Simulation summary

| Crystal | System | Method | Remark | Result |
|---|---|---|---|---|
| HCOOH* dissociation to HCOO* and H* on the Rh(111) surface with 1.9 preadsorbed EtCp ligands per nm² | 1.57 nm² cell | r2SCAN+rVV10//rev-vdW-DF2 | the same calculation in rev-vdW-DF2 missed its lab check on clean surfaces' barriers; the slab's lower magnetic state isn't used | activation barrier from the adsorbed reactant 0.14 eV; reverse activation barrier from the separately adsorbed products 1.02 eV |
| Si2H6* decomposition to 2 SiH3* on the acetylacetonate-covered Ru(0001) surface (2.5 ligands/nm²) | 1.59 nm² cell, acac: acetylacetonate | rev-vdW-DF2 | this method missed its lab check on clean surfaces' barriers; an adsorbate has partly split; an adsorbed state may be short-lived; it may split as it lands | activation barrier from the adsorbed reactant 0.60 eV |
| elementary step SiH2Cl2(ads) → SiHCl2(ads) + H(ads) on CO-precovered (5.7 nm⁻²) δ-Ni2Si(100) with Ni termination, indexed in the b < a < c setting | 1.05 nm² cell | optB88-vdW//rev-vdW-DF2 | the same calculation in rev-vdW-DF2 missed its lab check on clean surfaces' barriers; the layer rearranges into a higher form than its reference, and a lower one may exist; an adsorbed state may be short-lived | activation barrier from the adsorbed reactant 0.05 eV |
| reaction Mo(PhEt)2* → Mo(PhEt)* + PhEt* on Mo(321) precovered with 7.8 H per nm² | 1.67 nm² cell, PhEt: ethylbenzene | RPBE//rev-vdW-DF2 | an adsorbate's ring lies on the surface, and has nearly left its metal; DFT didn't follow the whole path | activation barrier from the adsorbed reactant 0.41 eV |
| the reaction CHC* → CH* + C* on Al/Cu-terminated θ-CuAl2(101) | - | rev-vdW-DF2 | this method missed its lab check; the saddle has no imaginary mode on a rigid slab; the surface itself rearranges | activation barrier from the adsorbed reactant 1.20 eV |
| the reaction Ni(C2H5)Cl* → Ni(C2H4)Cl* + H* on Al-terminated Ni2Al3(10-11) | - | r2SCAN+rVV10//rev-vdW-DF2 | the same calculation in rev-vdW-DF2 missed its lab check; the barrier may be too low, as DFT didn't follow the whole path | activation barrier from the adsorbed reactant 0.27 eV |
| dissociation of adsorbed CH3C(C)CH3 into adsorbed CH3C(C)CH2 and H on the Al/Ru-terminated RuAl(110) surface | - | rev-vdW-DF2 | this method missed its lab check | activation barrier from the adsorbed reactant 0.63 eV |
| reaction TiCpCl3* → TiCl3* + (Cp)* on Si-terminated C54-TiSi2(111) precovered with 3.3 (Cp) per nm² | 1.82 nm² cell | optB88-vdW//rev-vdW-DF2 | the same calculation in rev-vdW-DF2 missed its lab check on clean surfaces' barriers; only an estimate, as no saddle converged | activation barrier from the adsorbed reactant 2.52 eV; energy of the transition state relative to the gas-phase reactant 1.67 eV |
| reaction Ir(C2H4)2(Cp)* → Ir(C2H4)(Cp)* + C2H4* on Ir(211) precovered with 1.6 (Cp) per nm² | 1.82 nm² cell | RPBE//rev-vdW-DF2 | an adsorbate's ring lies on the surface, and has nearly left its metal; the reactant is unbound in this method, so this means little | activation barrier from the adsorbed reactant 0.56 eV |
| transfer of one H atom from adsorbed cyclo[CH2CH2CHCHCH] to the Al-terminated (100) face of NiAl to leave adsorbed CpH | - | r2SCAN+rVV10//rev-vdW-DF2 | the same calculation in rev-vdW-DF2 missed its lab check; the barrier may be too low, as DFT didn't follow the whole path | activation barrier from the adsorbed reactant 0.91 eV |
| the reaction Co(acac)3* → Co(acac)2* + acac* on Co/Si-terminated CoSi(100) precovered with 5.1 Cl per nm² | 1.56 nm² cell, acac: acetylacetonate | r2SCAN+rVV10//rev-vdW-DF2 | the same calculation in rev-vdW-DF2 missed its lab check on clean surfaces' barriers; the energy of spin polarization is rev-vdW-DF2's; only an estimate, as no saddle converged; the slab's lower magnetic state isn't used | activation barrier from the adsorbed reactant 1.54 eV; energy of the transition state relative to the gas-phase reactant 0.80 eV |
| dissociation of adsorbed Ta(CH3)3Cl2 into adsorbed Ta(CH3)2Cl2 and CH3 on the Al-terminated Al3Ta(110) surface precovered with 17.2 aluminum atoms per nm² | 1.4 nm² cell | rev-vdW-DF2 | this method missed its lab check on clean surfaces' barriers; DFT didn't follow the whole path | activation barrier from the adsorbed reactant 0.67 eV; energy of the transition state relative to the gas-phase reactant 0.18 eV |
| reaction Pt(CH3)3(Cp)* → Pt(CH3)2(Cp)* + CH3* on Si-terminated PtSi(011) (axes b < a < c) precovered with 5.7 Cl per nm² | 1.58 nm² cell | r2SCAN+rVV10//rev-vdW-DF2 | the same calculation in rev-vdW-DF2 missed its lab check on clean surfaces' barriers; the surface itself rearranges | activation barrier from the adsorbed reactant 1.07 eV; energy of the transition state relative to the gas-phase reactant 0.58 eV |
| the reaction HCl* → Cl* + H* on Si-terminated NiSi2(111) precovered with 9.5 Cl per nm² | 1.15 nm² cell | optB88-vdW//rev-vdW-DF2 | the same calculation in rev-vdW-DF2 missed its lab check on clean surfaces' barriers; the surface itself rearranges; the layer rearranges into a higher form than its reference, and a lower one may exist | activation barrier from the adsorbed reactant 1.29 eV; reverse activation barrier from the separately adsorbed products 1.48 eV; energy of the transition state relative to the gas-phase reactant 1.06 eV; energy of the transition state less that on the clean surface, both relative to the gas 1.03 eV |
| reaction Hf(cyclo[CCHCHCHCH])Cl* → Hf(cyclo[CCHCHCHCH])* + Cl* on Hf/N-terminated HfN(100) | - | r2SCAN+rVV10//rev-vdW-DF2 | the same calculation in rev-vdW-DF2 missed its lab check | activation barrier from the adsorbed reactant 1.27 eV |
| the reaction Co(CH2CHCH2)(CO)* → Co(CH2CHCH2)* + CO* on Co/Si-terminated CoSi2(110) | - | RPBE//rev-vdW-DF2 | - | activation barrier from the adsorbed reactant 0.27 eV |